HSE06+D3(BJ) run on SbS2 (C2/m) finished: mean atomic volume = 22.1 Å³/atom
GFN1-xTB (tight binding) run on ordered In0.8Ga0.2P0.8Sb0.2 (Imm2), P = 6 GPa finished: mean atomic volume = 24.9 Å³/atom
hybrid DFT (HSE06) run on Li3Lu2ScPt3Pb3 (Imm2) finished: mean atomic volume = 18.5 Å³/atom
MACE-MPA-0 (machine-learned potential) run on LaGaSi (lanthanum gallium silicide) (Pmmm) finished: mean atomic volume = 22.5 Å³/atom
DFT (PBEsol) run on ordered In0.5Ga0.5P (Cm) finished: mean atomic volume = 22.6 Å³/atom
hybrid DFT (HSE06) run on NiCu2Al intermetallic (I4/mmm) finished: mean atomic volume = 11.9 Å³/atom
hybrid DFT (HSE06) run on Ag3Cu2 intermetallic (C2/m) finished: mean atomic volume = 15.5 Å³/atom
DFT (r2SCAN) run on SrYAuSe3 (strontium yttrium gold selenide) (Cmcm) finished: mean atomic volume = 25.5 Å³/atom